DFT results

Q: What does DFT (LDA) give for Cu4Zn2SnGeSeS3Te4 in Cm, no. 8 (remark: doubtful: it includes the strain energy of another functional's geometry)?
A: The formation energy referenced to the Cm phases of Cu4Zn2Sn2SeS3Te4 and Cu4Zn2Ge2SeS3Te4 is 5.187 meV per atom.